First-principles data

## CsCaCrF6 [Imma, no. 74]
r2SCAN+U results
mean atomic volume: 17.4 Å3/atom